Computed values

1. a-HfO₂ terminated by OH at an areal density of 6.7 nm⁻², band of the bend of OH bonded to two Hf (mixed with the antisymmetric Hf-O stretch of O bonded to two Hf; the 4th highest in wavenumber of 5 such; one mode per cell) at the reacting site before the step O-HfCl3* + H2O → O-HfCl2(OH)* + HCl (earlier: HfCl4 binds at O-H and loses Cl as HCl), 1.2 nm² supercell: r²SCAN+rVV10 (remark: one small patch, and a learned potential made the glass) share of the named motion in the band 77 %
2. Ru(0001) surface with a (2×2) overlayer of O in hcp hollows at 0.25 ML coverage, band of the antisymmetric deformation of CH3 bonded to N (the lower in wavenumber of 2 such; one mode per cell) at the reacting site after the step Hf(NMe2)4 → Hf(NMe2)3* + NMe2*, 1.0 nm² supercell: r²SCAN+rVV10 (remark: the product may have lower forms) share of the named motion in the band 77 %